Calculated properties

gold dialuminide in #225, La diffusion by exchange with a vacancy, Al sublattice, paired with V_Al, rich limits at the elemental references or the onset of spontaneous vacancy formation, other compounds not considered by PBEsol on r2SCAN geometries (remark: the same calculation in r2SCAN missed its lab check; an upper bound; diffusion in real samples may be far faster) -> Q with thermal equilibrium vacancies (Au-rich limit) 0.70 eV, Q with thermal equilibrium vacancies (Al-rich limit) 1.38 eV
OsAl intermetallic in #221, K diffusion by exchange with a vacancy, Os sublattice, paired with V_Os, rich limits at the elemental references or the onset of spontaneous vacancy formation, other compounds not considered by PBEsol on r2SCAN geometries (remark: the same calculation in r2SCAN missed its lab check; an upper bound; diffusion in real samples may be far faster) -> Q with thermal equilibrium vacancies (Os-rich limit) 3.92 eV, Q with thermal equilibrium vacancies (Al-rich limit) 3.21 eV
aluminium in #225, Ru diffusion by exchange with a vacancy, substitutional on the Al site, paired with V_Al by DFT-r2SCAN (remark: this method missed its lab check on differences between solutes) -> diffusion activation energy at the equilibrium vacancy concentration 2.86 eV, extrinsic diffusion activation energy (fixed vacancy concentration) 2.13 eV
rhodium monosilicide in #62, Ta diffusion by exchange with a vacancy, at a Rh lattice site with a paired Rh vacancy, cell axes ordered b < a < c, rich limits bounded by the pure elements or by spontaneously forming vacancies, no competing compounds included by optB86b-vdW on r2SCAN geometries (remark: the same calculation in r2SCAN missed its lab check; may not be converged with the cell's size; an upper bound; diffusion in real samples may be far faster) -> Q with thermal equilibrium vacancies (Rh-rich limit) 5.17 eV, Q with thermal equilibrium vacancies (Si-rich limit) 3.61 eV
metallic silver in #225, Si diffusion by exchange with a vacancy, substitutional on the Ag site, paired with V_Ag by PBEsol on r2SCAN geometries (remark: the same calculation in r2SCAN missed its lab check on differences between solutes) -> diffusion activation energy at the equilibrium vacancy concentration 1.46 eV, extrinsic diffusion activation energy (fixed vacancy concentration) 0.47 eV
zirconium(IV) carbide in #225, Pt diffusion by exchange with a vacancy, C sublattice, paired with V_C, rich limits at the elemental references or the onset of spontaneous vacancy formation, other compounds not considered by optB86b-vdW on r2SCAN geometries (remark: the same calculation in r2SCAN missed its lab check; diffusion in real samples may be far faster) -> Q with thermal equilibrium vacancies (Zr-rich limit) 3.22 eV, Q with thermal equilibrium vacancies (C-rich limit) 4.40 eV
pentatitanium trisilicide in #193, La diffusion by exchange with a vacancy, Ti sublattice, paired with V_Ti, rich limits at the elemental references or the onset of spontaneous vacancy formation, other compounds not considered by PBEsol on r2SCAN geometries (remark: the same calculation in r2SCAN missed its lab check; an upper bound; diffusion in real samples may be far faster) -> Q with thermal equilibrium vacancies (Ti-rich limit) 5.44 eV, Q with thermal equilibrium vacancies (Si-rich limit) 4.10 eV
ScAl intermetallic in #221, Mg diffusion by exchange with a vacancy, Al sublattice, paired with V_Al, rich limits at the elemental references or the onset of spontaneous vacancy formation, other compounds not considered by DFT-r2SCAN (remark: this method missed its lab check; the whole cell distorts, so it may depend on the cell's size; an upper bound; diffusion in real samples may be far faster) -> Q with thermal equilibrium vacancies (Sc-rich limit) 3.36 eV, Q with thermal equilibrium vacancies (Al-rich limit) 4.35 eV
platinum dialuminide in #225, Pd diffusion by exchange with a vacancy, Al sublattice, paired with V_Al, rich limits at the elemental references or the onset of spontaneous vacancy formation, other compounds not considered by RPBE on r2SCAN geometries (remark: the same calculation in r2SCAN missed its lab check; diffusion in real samples may be far faster) -> Q with thermal equilibrium vacancies (Pt-rich limit) 1.56 eV, Q with thermal equilibrium vacancies (Al-rich limit) 2.88 eV
TiSi2 in Cmcm, Ca migration by the vacancy mechanism, on Si's site, paired with a vacancy of Si, axes a < c < b, rich limits set by the pure elements or spontaneous vacancies, ignoring other compounds by PBEsol on r2SCAN geometries (remark: the same calculation in r2SCAN missed its lab check; diffusion in real samples may be far faster) -> Q with thermal equilibrium vacancies (Ti-rich limit) 0.55 eV, Q with thermal equilibrium vacancies (Si-rich limit) 1.56 eV
scandium trialuminide in #221, Zr diffusion by exchange with a vacancy, Zr_Al + V_Al start, lowest-energy pair with Zr on the Sc site, rich limits from the elemental phases or spontaneous vacancy formation, competing phases ignored by RPBE on r2SCAN geometries (remark: the same calculation in r2SCAN missed its lab check; an upper bound; diffusion in real samples may be far faster) -> Q with thermal equilibrium vacancies (Al-rich limit) 2.29 eV, Q with thermal equilibrium vacancies (Sc-rich limit) 1.70 eV
columbium in #229, K diffusion by exchange with a vacancy, substitutional on the Nb site, paired with V_Nb by optB86b-vdW on r2SCAN geometries (remark: the same calculation in r2SCAN missed its lab check on differences between solutes) -> diffusion activation energy at the equilibrium vacancy concentration 2.70 eV, extrinsic diffusion activation energy (fixed vacancy concentration) -0.10 eV
ditantalum carbide in #164, Sc diffusion by exchange with a vacancy, Ta sublattice, paired with V_Ta, rich limits at the elemental references or the onset of spontaneous vacancy formation, other compounds not considered by DFT-r2SCAN (remark: this method missed its lab check; diffusion in real samples may be far faster) -> Q with thermal equilibrium vacancies (Ta-rich limit) 8.68 eV, Q with thermal equilibrium vacancies (C-rich limit) 7.58 eV
titanium diboride in #191, Hf diffusion by exchange with a vacancy, Ti sublattice, paired with V_Ti, rich limits at the elemental references or the onset of spontaneous vacancy formation, other compounds not considered by optB86b-vdW on r2SCAN geometries (remark: the same calculation in r2SCAN missed its lab check; may not be converged with the cell's size; diffusion in real samples may be far faster) -> Q with thermal equilibrium vacancies (Ti-rich limit) 11.72 eV, Q with thermal equilibrium vacancies (B-rich limit) 8.43 eV
vanadium aluminium carbide in #194, Sc diffusion by exchange with a vacancy, substitutional on the Al site, paired with V_Al by DFT-r2SCAN (remark: this method missed its lab check; an upper bound; diffusion in real samples may be far faster) -> activation energy of diffusion with equilibrium vacancies, referenced to bulk Al 3.89 eV
niobium disilicide in #180, vanadium diffusion by exchange with a vacancy, Nb sublattice, paired with V_Nb, rich limits at the elemental references or the onset of spontaneous vacancy formation, other compounds not considered by PBEsol on r2SCAN geometries (remark: the same calculation in r2SCAN missed its lab check; an upper bound; diffusion in real samples may be far faster) -> Q with thermal equilibrium vacancies (Nb-rich limit) 8.71 eV, Q with thermal equilibrium vacancies (Si-rich limit) 6.73 eV